Calculated properties

According to DFT (r2SCAN), Cu2ScLa [R-3m, No. 166] has an avg. Bader charge (La) of 1.27 e, an avg. Bader charge (Sc) of 1.30 e and an avg. Bader charge (Cu) of -1.28 e.

At the hybrid DFT (HSE06) level, alpha-Bi2O5Se shows a computed minimum direct energy gap of 4.06 eV, a computed fundamental gap including spin–orbit effects of 3.70 eV and a computed direct band gap with SOC of 3.75 eV.